| Compound | Space group | Case | Functional | Remark | Result | experiment |
|---|---|---|---|---|---|---|
| monoclinic MgCd2SeSTe | Cm | biaxial ε∥ = +1%, (001) plane | DFT-HSE06 | - | computed band gap 1.94 eV | - |
| tetragonal Rb2MgCl2Br2 | I4/mmm | - | MACE-MPA-0 (machine-learned potential) | - | lowest Γ-point phonon frequency excluding acoustic modes (imaginary reported as negative) 44.95 cm⁻¹ | - |
| cubic Sc2AgIn | Fm-3m | - | DFT-PBEsol | without LO-TO splitting | highest optical phonon frequency at Γ 201 cm⁻¹ | - |
| stannite-type Cu2ZnSiTe4 | - | under uniaxial strain of -0.75% in the [110] direction | DFT (LDA) | doubtful: the gap is so narrow that the bands may be crossed or inverted | computed band gap 0.10 eV | unstrained Cu2ZnSiTe4 (tetragonal, I-42m): band gap 1.47 eV |